{"compound": "InGaZnO4 in the amorphous phase", "system": "Ga atom (bonded to 4 O at 1.83 to 1.90 Å), sample 2, generated by quenching, no defect introduced", "method": "LAK on r²SCAN geometries", "remark": "such values missed their lab check; a learned potential made the glass", "⁷¹Ga quadrupole coupling constant (C_Q) [MHz]": -16.6}
{"compound": "amorphous InGaZnO_x (In/Ga/Zn molar ratio 2/2/1)", "system": "Ga atom (bonded to 4 O at 1.80 to 1.89 Å), sample 7, generated by quenching, no defect introduced", "method": "r²SCAN with semicore states", "remark": "such values missed their lab check; a learned potential made the glass", "⁷¹Ga quadrupole coupling constant (C_Q) [MHz]": -15.1}
{"compound": "amorphous In-Ga-Zn oxide (In:Ga:Zn = 1:2:1)", "system": "Ga atom (bonded to 4 O; to 5 O without the defect; 2.61 Å from the defect) at interstitial H (charge -1; as a hydroxyl; nearest metals Ga at 2.5 Å, Ga at 2.6 Å, Ga at 2.6 Å, In at 2.7 Å and Ga at 3.4 Å)", "method": "r2SCAN", "remark": "such values missed their lab check; a learned potential made the glass; metals trap two of the electrons, and in HSE06 such forms are almost never as stable as charge +1; includes a lasting rearrangement of the glass", "⁷¹Ga quadrupole coupling constant (C_Q) [MHz]": 11.1, "electric-field-gradient (EFG) asymmetry η": 0.54}
{"compound": "amorphous InGaZnO_x (In/Ga/Zn molar ratio 1/3/6)", "system": "Ga atom (neighbours O at 1.83, 1.85 and 1.88 Å; H at 1.66 Å; nearest metal Zn at 3.06 Å; 1.66 Å from the defect) at an O vacancy holding one H (charge +1; as H on metal; the missing O was bonded to 1 In, 2 Ga and 1 Zn; nearest metals Ga at 1.8 Å, Zn at 1.9 Å, In at 2.6 Å, Ga at 2.9 Å and Ga at 3.3 Å)", "method": "HSE06 on r²SCAN geometries", "remark": "such values missed their lab check; a learned potential made the glass; includes a lasting rearrangement of the glass; the sign means little, as η is near 1", "⁷¹Ga quadrupole coupling constant (C_Q) [MHz]": 11.7, "electric-field-gradient (EFG) asymmetry η": 0.89}
{"compound": "amorphous Ga2O3", "system": "Ga atom (bonded to 4 O; 3.27 Å from the defect) at interstitial H (charge -1; as a hydroxyl; nearest metals Ga at 2.3 Å, Ga at 2.5 Å, Ga at 2.6 Å, Ga at 2.9 Å and Ga at 3.2 Å)", "method": "LAK on r²SCAN geometries", "remark": "such values missed their lab check; a learned potential made the glass; metals trap two of the electrons, and in HSE06 such forms are almost never as stable as charge +1; includes a lasting rearrangement of the glass", "⁷¹Ga quadrupole coupling constant (C_Q) [MHz]": 22.0}
{"compound": "amorphous Ga-Zn oxide (Ga:Zn = 1:2)", "system": "Ga atom (bonded to 4 O; 3.92 Å from the defect) at an O vacancy (charge +2; the missing O was bonded to 4 Zn; nearest metals Zn at 2.1 Å, Zn at 2.4 Å, Zn at 2.5 Å, Zn at 2.9 Å and Ga at 3.0 Å)", "method": "HSE06 on r²SCAN geometries", "remark": "such values missed their lab check; a learned potential made the glass; includes a lasting rearrangement of the glass", "⁷¹Ga quadrupole coupling constant (C_Q) [MHz]": 22.9}
{"compound": "amorphous In-Ga-Zn oxide (In:Ga:Zn = 4:1:1)", "system": "Ga atom (bonded to 4 O; 3.66 Å from the defect) at an O vacancy holding two H (charge +2; as one H on metal and a hydroxyl; the missing O was bonded to 2 In, 1 Ga and 1 Zn; nearest metals In at 1.6 Å, Ga at 2.4 Å, In at 2.5 Å, Zn at 2.8 Å and In at 3.7 Å)", "method": "r2SCAN", "remark": "such values missed their lab check; a learned potential made the glass; the sign means little, as η is near 1", "⁷¹Ga quadrupole coupling constant (C_Q) [MHz]": 10.7, "electric-field-gradient (EFG) asymmetry η": 0.90}
{"compound": "a-In-Ga-O (cation ratio In:Ga = 3:1)", "system": "Ga atom (bonded to 5 O at 1.85 to 2.08 Å), sample 3, generated by quenching, no defect introduced", "method": "HSE06 on r²SCAN geometries", "remark": "such values missed their lab check; a learned potential made the glass", "⁷¹Ga quadrupole coupling constant (C_Q) [MHz]": -7.0}
{"compound": "amorphous InGaZnO_x (In/Ga/Zn molar ratio 3/1/2)", "system": "Ga atom (bonded to 4 O; 3.25 Å from the defect) at an O vacancy (charge 0; the missing O was bonded to 2 In and 2 Zn; nearest metals Zn at 1.7 Å, In at 2.0 Å, Zn at 2.3 Å, In at 2.5 Å and In at 3.2 Å)", "method": "r2SCAN", "remark": "such values missed their lab check; a learned potential made the glass; it may ionize in a larger cell", "⁷¹Ga quadrupole coupling constant (C_Q) [MHz]": 18.3, "electric-field-gradient (EFG) asymmetry η": 0.68}
{"compound": "a-Ga-Zn-O (cation ratio Ga:Zn = 2:1)", "system": "Ga atom (neighbours O at 1.79, 1.84 and 1.90 Å; H at 1.64 Å; nearest metal Ga at 3.00 Å; 1.64 Å from the defect) at an O vacancy holding one H (charge +1; as H on metal; the missing O was bonded to 3 Ga; nearest metals Ga at 1.8 Å, Ga at 2.0 Å, Ga at 2.3 Å, Ga at 3.3 Å and Zn at 3.4 Å)", "method": "r2SCAN", "remark": "such values missed their lab check; a learned potential made the glass", "⁷¹Ga quadrupole coupling constant (C_Q) [MHz]": 20.5, "electric-field-gradient (EFG) asymmetry η": 0.38}
{"compound": "a-In-Ga-O (cation ratio In:Ga = 1:5)", "system": "Ga atom (bonded to 4 O; 3.85 Å from the defect) at an O vacancy holding one H (charge +1; as H on metal; the missing O was bonded to 3 Ga; nearest metals Ga at 1.8 Å, Ga at 1.8 Å, Ga at 2.2 Å, Ga at 3.5 Å and Ga at 3.9 Å)", "method": "r2SCAN", "remark": "such values missed their lab check; a learned potential made the glass", "⁷¹Ga quadrupole coupling constant (C_Q) [MHz]": -10.3, "electric-field-gradient (EFG) asymmetry η": 0.60}
{"compound": "amorphous In-Ga-Zn oxide (In:Ga:Zn = 2:3:1)", "system": "Ga atom (bonded to 4 O at 1.82 to 1.90 Å) (the higher in coupling of 2 such), defect-free, quenched sample 1", "method": "HSE06 on r²SCAN geometries", "remark": "such values missed their lab check; a learned potential made the glass", "⁷¹Ga quadrupole coupling constant (C_Q) [MHz]": 14.2}
{"compound": "amorphous In-Ga oxide (In:Ga = 1:1)", "system": "Ga atom (bonded to 4 O; 2.75 Å from the defect) at an O vacancy holding one H (charge -1; as H on metal; the missing O was bonded to 3 In and 1 Ga; nearest metals In at 2.0 Å, Ga at 2.1 Å, In at 2.2 Å, In at 2.4 Å and Ga at 3.2 Å)", "method": "r2SCAN", "remark": "such values missed their lab check; a learned potential made the glass; it may ionize in a larger cell; metals trap two of the electrons, and in HSE06 such forms are almost never as stable as charge +1", "⁷¹Ga quadrupole coupling constant (C_Q) [MHz]": 8.1, "electric-field-gradient (EFG) asymmetry η": 0.44}
{"compound": "a-Ga-Zn-O (cation ratio Ga:Zn = 5:1)", "system": "Ga atom (neighbours O at 1.76, 1.84 and 1.86 Å; H at 1.62 Å; nearest metal Ga at 2.95 Å; 1.62 Å from the defect) at an O vacancy holding one H (charge +1; as H on metal; the missing O was bonded to 3 Ga; nearest metals Ga at 1.7 Å, Ga at 1.8 Å, Ga at 2.2 Å, Ga at 3.5 Å and Ga at 3.5 Å)", "method": "LAK on r²SCAN geometries", "remark": "such values missed their lab check; a learned potential made the glass", "⁷¹Ga quadrupole coupling constant (C_Q) [MHz]": -25.9, "electric-field-gradient (EFG) asymmetry η": 0.39}
{"compound": "amorphous InGaZnO_x (In/Ga/Zn molar ratio 1/3/2)", "system": "Ga atom (bonded to 4 O; 3.00 Å from the defect) at interstitial H (charge -1; as H on metal; nearest metals Ga at 1.5 Å, Zn at 2.6 Å, Ga at 3.0 Å, Ga at 3.0 Å and Ga at 3.1 Å)", "method": "r2SCAN", "remark": "such values missed their lab check; a learned potential made the glass; usually not the lowest form at this charge; the sign means little, as η is near 1", "⁷¹Ga quadrupole coupling constant (C_Q) [MHz]": -14.3, "electric-field-gradient (EFG) asymmetry η": 0.92}
{"compound": "amorphous In-Ga-Zn oxide (In:Ga:Zn = 4:2:3)", "system": "Ga atom (bonded to 4 O; 3.82 Å from the defect) at interstitial H (charge -1; as H on metal; nearest metals In at 1.9 Å, In at 1.9 Å, Ga at 2.8 Å, Ga at 2.9 Å and In at 3.2 Å)", "method": "LAK on r²SCAN geometries", "remark": "such values missed their lab check; a learned potential made the glass; usually not the lowest form at this charge", "⁷¹Ga quadrupole coupling constant (C_Q) [MHz]": -12.7}